Calculated properties

- Ag4Au5In (P4/mmm): DFT (r2SCAN) interband ε2 (0.5 eV) 69, interband ε2 (0.75 eV) 38, interband ε2 (1 eV) 24, interband ε2 (1.25 eV) 15, interband ε2 (1.5 eV) 13, interband ε2 (2 eV) 4.8
- EuCuP (#194): DFT (r2SCAN) interband ε2 (3 eV) 11, interband ε2 (5 eV) 8.4
- MgAgGa$_2$ (#139): DFT (r2SCAN) interband ε2 (3 eV) 7.4, interband ε2 (5 eV) 2.4
- BaCu3Zn (P21/m): DFT (r2SCAN) interband ε2 (3 eV) 7.6, interband ε2 (5 eV) 4.1
- MoRh$_6$In (#123): DFT (r2SCAN) interband ε2 (3 eV) 23, interband ε2 (5 eV) 6.3
- Sr$_2$CoScO$_6$ (#12): r2SCAN+U interband ε2 (0.5 eV) 3.3, interband ε2 (0.75 eV) 2.1, interband ε2 (1 eV) 3.4, interband ε2 (1.25 eV) 4.2, interband ε2 (1.5 eV) 3.8, interband ε2 (2 eV) 5.4
- Ti$_4$Ru$_3$Al (#47): DFT (r2SCAN) interband ε2 (0.5 eV) 27, interband ε2 (0.75 eV) 31, interband ε2 (1 eV) 31, interband ε2 (1.25 eV) 33, interband ε2 (1.5 eV) 37, interband ε2 (2 eV) 31
- NbV2W3 (C2/m): DFT (r2SCAN) interband ε2 (3 eV) 21, interband ε2 (5 eV) 19
- pyrochlore Lu$_2$Ir$_2$O$_7$: DFT (r2SCAN) interband ε2 (3 eV) 0.48, interband ε2 (5 eV) 2.5
- Ni$_3$Cu (#25): DFT (r2SCAN) interband ε2 (0.5 eV) 91, interband ε2 (0.75 eV) 46, interband ε2 (1 eV) 34, interband ε2 (1.25 eV) 31, interband ε2 (1.5 eV) 28, interband ε2 (2 eV) 19
- Y$_{10}$Sn$_3$Sb$_3$ (#189): DFT (r2SCAN) interband ε2 (0.5 eV) 38, interband ε2 (0.75 eV) 24, interband ε2 (1 eV) 14, interband ε2 (1.25 eV) 12, interband ε2 (1.5 eV) 18, interband ε2 (2 eV) 15
- Ta$_4$Mo$_3$Pt (#47): DFT (r2SCAN) interband ε2 (3 eV) 17, interband ε2 (5 eV) 16